Computed values

formula  space group  experiment  functional  remark  formation energy [eV/atom]
orthorhombic CsCN  Pmmn, no. 59  CsCN (Pm-3m): formation enthalpy = -27 kcal/mol (298 K)  vdW-DF3-opt1  -  -0.4
orthorhombic Cd$_{3}$Pb$_{2}$Se$_{5}$  Imm2, no. 44  -  mBEEF  doubtful: it includes the strain energy of another functional's geometry  -0.5
Ba2CuO2Cl2  I4/mmm  -  DFT-LDA  -  -2.5
orthorhombic PdPtTe$_{4}$  Pca2$_{1}$, no. 29  -  DFT (r2SCAN)  -  -0.3
Pt7Co  I4/mmm  -  SevenNet-l3i5 (machine-learned potential)  not the ground state  0.0
IrPtAg2Al4  P4mm  -  vdW-DF-cx  doubtful: it includes the strain energy of another functional's geometry  -0.5
Ni2Al3  I4/mmm  Ni2Al3 (P-3m1): formation enthalpy = -67.5 kcal/mol (298 K)  RPA@r2SCAN  -  -0.5
Sn3Ge3Se5Te  P4mm  -  DFT (r2SCAN)  -  -0.2